Compound	Case	Functional	Remark	Mean bond length ⟨r⟩ of the stretching bonds [Å]
(101)-oriented alpha-cristobalite SiO₂ with 4.9 Q3 Si-OH surface sites per nm²	band of the symmetric C-H stretch of CH3 bonded to N (2 modes per cell) at the reacting site after the step O-HfCl3* + Me2NNH2 → O-HfCl2(NHNMe2)* + HCl (earlier: HfCl4 binds at O-H and loses Cl as HCl), 1.6 nm² supercell	PBEsol	the product may have lower forms	1.107